Calculated properties

1. trigonal ordered CdSe₀.₅S₀.₅ (P3m1, No. 156), S interstitial, in the growth that favours it most: r²SCAN+rVV10 with HSE06 band edges defect formation energy at mid-gap 1.40 eV
2. hexagonal calcium zinc oxysulfide (CaZnOS) (P6₃mc, No. 186), missing O atom: r²SCAN with HSE06 band edges (remark: further charges may be stable) ZPL energy for electron capture by the +1 charge state 2.26 eV, relaxation energy for electron capture in charge state +1 0.84 eV, average phonon energy ⟨ħω⟩ for electron trapping at a defect of charge +1 28 meV, Huang–Rhys factor S (lower bound, electron capture, q = +1) 30.2, configuration-coordinate crossing-point barrier for electron capture by the +1 charge state 0.60 eV, emission maximum assuming radiative electron capture by a center of charge +1 1.42 eV
3. monoclinic Ag₃P₁₁ (Cm, No. 8), (201̄) surface plane, terminated by 2 P, with P and Ag beneath, from the bulk band edges: DFT-r2SCAN valence band maximum below the vacuum level 5.08 eV
4. orthorhombic MnTaV₂O₈ (Cmmm, No. 65), (110) surface plane, terminated by 2 O, with 2 V beneath: DFT-r2SCAN electron work function 5.75 eV
5. cubic GdCu₄In (F4̄3m, No. 216), (100) surface plane, terminated by half a plane of Gd, with 2 Cu beneath: DFT-r2SCAN tensile surface stress τ averaged over in-plane directions 1.6 N/m
6. monoclinic GeNTe (C2/m, No. 12), (001) surface plane, Te-terminated, with Ge beneath, from the bulk band edges: r²SCAN+rVV10 valence band maximum below the vacuum level 4.12 eV
7. tetragonal Na₂Li(NH₂)₃ (P4₂/m, No. 84), vanadium replacing Li, in equilibrium with the phases into which the crystal would decompose: r²SCAN with HSE06 band edges (remark: further charges may be stable) energy of formation for net charge +4 with the electron chemical potential at the VBM -2.90 eV, energy of formation for net charge +3 with the electron chemical potential at the VBM -3.58 eV, energy of formation for net charge +2 with the electron chemical potential at the VBM -2.82 eV, energy of formation for net charge +1 with the electron chemical potential at the VBM -0.16 eV, energy of formation for net charge 0 with the electron chemical potential at the VBM 3.63 eV
8. CuGaS₀.₂₀₈Se₁.₇₉₂ (I4̄2d, No. 122), randomly mixed alloy: DFT-HSE06 bandgap calculated with spin–orbit coupling (SOC) 1.39 eV, theoretical bowing parameter b of the energy gap 0.12 eV
9. wurtzite GaN (P63mc), interstitial F next to interstitial H: DFT-HSE06 (remark: F_i–H_i(+2) can rearrange into a lower defect; F_i–H_i can rearrange into a lower defect; F_i can rearrange into a lower defect) Eb (positive = bound) for Fermi level at the valence band maximum 0.06 eV
10. Mg2ZnSe2S (Cmc21), S vacancy: r²SCAN with HSE06 band edges luminescence band width at 300 K for capture of a hole by the defect with charge +1 0.60 eV
11. trigonal InGeS₃ (P3̄1m, No. 162), missing Ge atom, in the growth that favours it most: r²SCAN+rVV10 with HSE06 band edges (remark: further charges may be stable) energy of formation for net charge +2 with the electron chemical potential at the VBM 0.73 eV, energy of formation for net charge +1 with the electron chemical potential at the VBM 1.25 eV, energy of formation for net charge 0 with the electron chemical potential at the VBM 2.03 eV, energy of formation for net charge -2 with the electron chemical potential at the VBM 4.40 eV
12. hexagonal BaTaS₃ (P6₃/mmc, No. 194), (213̄0) surface plane, terminated by half a plane of S, with S (out of BaS), Ba (out of BaS), half a plane of S and 2 Ta beneath: DFT-r2SCAN tensile surface stress τ averaged over in-plane directions -0.1 N/m